Calculated properties

* gaseous AsH2Br, name: bromoarsine: CCSD(T)//ωB97X-D3(BJ) vertical ionization energy 9.98 eV
* gaseous ZnCl(acac), name: (acetylacetonato)chlorozinc: PBE0-D3(BJ)//ωB97X-D3(BJ) (remark: not checked against measurements) vertical ionization energy 9.12 eV, adiabatic ionization energy 8.72 eV, vertical electron affinity 0.31 eV, adiabatic electron affinity 0.65 eV, anion vertical detachment energy 0.97 eV